Simulation summary

1. Cl-covered Al(100) at a coverage of 9.4 Cl atoms/nm², starting from the clean surface, periodic surface cell, 1.27 nm² in area: r²SCAN+rVV10 (remark: a rebuilt layer, which a real surface needn't reach) ⟨q_Bader⟩ before modification, lifted surface Al bonded to 4 added Cl 0.00 e